DFT results

- Ag3CsSe2 (P-3m1): DFT (PBEsol) elastic stiffness c13 9.30 GPa, elastic stiffness c33 9.66 GPa, elastic stiffness c44 10.73 GPa, Poisson's ratio (Voigt–Reuss–Hill average) 0.248, longitudinal acoustic velocity (polycrystalline average) 2.067 km s⁻¹, polycrystalline transverse sound velocity 1.197 km s⁻¹